Compound	System	Theory	Remark	Change in apparent activation energy relative to the clean surface, both measured from the gas phase [eV]
elementary step SiH3CH3* → CH3* + SiH3* on NiSi(111) (Ni/Si termination) precovered with 1.9 Cp per nm²	1.54 nm² surface supercell	RPBE//rev-vdW-DF2	the clean surface was searched harder than the layer; only an estimate, as no saddle converged; the clean surface's cell may differ in width; it binds differently on the clean surface	-0.26
the reaction SiH2I2* → SiHI2* + H* on Ru/Si-terminated CsCl-type RuSi(110) precovered with 6.2 CO per nm²	0.97 nm² cell	rev-vdW-DF2	this method missed its lab check on clean surfaces' barriers; the clean surface's value is doubtful	1.11
surface reaction Si3H8* → SiH3SiH2* + SiH3* over Si-terminated C54-phase TiSi2(111) pre-covered by 5.9 I atoms per square nanometre	1.36 nm² surface supercell	r2SCAN+rVV10//rev-vdW-DF2	the same calculation in rev-vdW-DF2 missed its lab check on clean surfaces' barriers; the layer has a lower arrangement that the search missed; the layer rearranges into a higher form than its reference, and a lower one may exist; it binds differently on the clean surface	1.28
reaction Sc(N(CH3)2)3* → Sc(CH3NCH2)(N(CH3)2)2* + H* on Al/Sc-terminated Al3Sc(111) precovered with 6.9 CH3 per nm²	2.03 nm² surface supercell	optB88-vdW//rev-vdW-DF2	the same calculation in rev-vdW-DF2 missed its lab check on clean surfaces' barriers; it binds differently on the clean surface	1.95
reaction Rh(acac)(cod)* → Rh(acac)* + cod* on Rh(211) precovered with 1.1 acac per nm²	1.78 nm² cell, acac: acetylacetonate, cod: 1,5-cyclooctadiene	rev-vdW-DF2	this method missed its lab check on clean surfaces' barriers; the barrier may be far too high, as the path may not begin at the reactant's lowest pose; close to its periodic image, so may depend on the cell's size; the clean surface was searched harder than the layer; DFT didn't follow the whole path	0.56
Ir(CH2CHCH2)(CO)3* + O* → Ir(CH2CHCH)(CO)3* + OH* on Ir(111) predosed to 7.4 O per nm²	1.61 nm² surface supercell	RPBE//rev-vdW-DF2	the barrier may be far too high, as the path may not begin at the reactant's lowest pose; the clean surface was searched harder than the layer; the clean surface's cell may differ in width; it binds differently on the clean surface	2.46
adsorbed SiH4 reacting with adsorbed Cl to give adsorbed SiH3 plus adsorbed HCl on the Si-terminated (111) surface of CoSi2 precovered with 9.9 Cl per nm²	1.12 nm² surface supercell	RPBE//rev-vdW-DF2	the layer has a lower arrangement that the search missed; the barrier may be too high, as the path starts above the reactants' lowest state; the surface itself rearranges; the layer rearranges into a higher form than its reference, and a lower one may exist; may include a further rebuilding of the surface; the clean surface's value is doubtful	3.87
reaction Ru(chd)(CO)3* → Ru(CO)3* + chd* on Al-terminated RuAl(100) precovered with 4.3 C2H5 per nm²	1.61 nm² cell, chd: 1,3-cyclohexadiene	rev-vdW-DF2	this method missed its lab check on clean surfaces' barriers; the clean surface's value is doubtful; it binds differently on the clean surface	0.59
elementary step CCO* → CO* + C* over Mo(321) in the presence of 18.9 preadsorbed O* per nm²	1.11 nm² surface supercell	optB88-vdW//rev-vdW-DF2	the same calculation in rev-vdW-DF2 missed its lab check on clean surfaces' barriers; the layer has a lower arrangement that the search missed; the surface itself rearranges; counts from the reactant's rearranged layer; may include a further rebuilding of the surface	4.07
surface reaction SiH4* → SiH3* + H* over CoSi(100) (Co/Si termination) at an iPr-dad coverage of 0.6 per nm²	1.56 nm² cell, iPr-dad: 1,4-diisopropyl-1,4-diazabutadiene	r2SCAN+rVV10//rev-vdW-DF2	the same calculation in rev-vdW-DF2 missed its lab check on clean surfaces' barriers; the saddle has no imaginary mode on a rigid slab; the energy of spin polarization is rev-vdW-DF2's; the saddle is mainly another motion than the bond's breaking; the slab's lower magnetic state isn't used; the clean surface's value is doubtful; the clean surface's cell may differ in width	-0.14
the reaction SiH2Cl2* → SiHCl2* + H* on Si-terminated Mo3Si(110) precovered with 14.8 F per nm²	1.35 nm² cell	rev-vdW-DF2	this method missed its lab check on clean surfaces' barriers; the layer has a lower arrangement that the search missed; the surface itself rearranges; counts from the reactant's rearranged layer; may include a further rebuilding of the surface; it binds differently on the clean surface	2.56
CH3CH2I* → CH2CH2I* + H* step on an Ru(0001) slab with 1.9 chd per nm² already adsorbed	1.59 nm² cell, chd: 1,3-cyclohexadiene	optB88-vdW//rev-vdW-DF2	the same calculation in rev-vdW-DF2 missed its lab check on clean surfaces' barriers; only an estimate, as no saddle converged; a reactant or product has no intact minimum; the clean surface's cell may differ in width; the clean surface's value is doubtful; further bonds break past the saddle	1.09
Cu(hfac)(cod)(ads) → Cu(cyclo[CH2CH2CHCHCH2CHCHCH])(hfac)(ads) + H(ads) on Al-terminated θ-CuAl2(001) bearing 3.8 CH3 per square nanometre	1.83 nm² cell, cod: 1,5-cyclooctadiene, hfac: hexafluoroacetylacetonate	rev-vdW-DF2	this method missed its lab check on clean surfaces' barriers; the surface itself rearranges; the search may have missed a lower arrangement of the layer; the clean surface's value is doubtful	0.32
the reaction Al(C2H5)* → Al* + C2H5* on Al-terminated Al3Ti(110) precovered with 10.7 C per nm²	1.4 nm² cell	optB88-vdW//rev-vdW-DF2	the same calculation in rev-vdW-DF2 missed its lab check on clean surfaces' barriers; the layer has a lower arrangement that the search missed; the surface itself rearranges; may include a further rebuilding of the surface	-1.52
Mo(CO)6* → Mo(CO)5* + CO* on silicon-terminated tetragonal MoSi2(112) with 4.8 preadsorbed I/nm²	1.65 nm² surface supercell	RPBE//rev-vdW-DF2	it binds differently on the clean surface	0.38
the reaction Ni(tmeda)Cl2* + Al* → Ni(tmeda)Cl* + AlCl* on Al/Ni-terminated NiAl(110) precovered with 12.2 Al per nm²	1.64 nm² cell, tmeda: tetramethylethylenediamine	r2SCAN+rVV10//rev-vdW-DF2	the same calculation in rev-vdW-DF2 missed its lab check on clean surfaces' barriers; the surface itself rearranges; the clean surface was searched harder than the layer; the clean surface's cell may differ in width	-0.89
dissociation of adsorbed SiHCl3 into adsorbed SiCl3 and adsorbed H on the Si-terminated (011) surface of PtSi (b < a < c setting) precovered with 5.1 F per nm²	1.58 nm² surface supercell	optB88-vdW//rev-vdW-DF2	the same calculation in rev-vdW-DF2 missed its lab check on clean surfaces' barriers; it binds differently on the clean surface	0.51
dissociation of SiH3Cl* into SiH2Cl* and H* on the Si-terminated NbSi2(10-12) surface precovered with 13.7 Si atoms/nm²	1.53 nm² surface supercell	rev-vdW-DF2	this method missed its lab check on clean surfaces' barriers; the layer has a lower arrangement that the search missed; it binds differently on the clean surface	1.09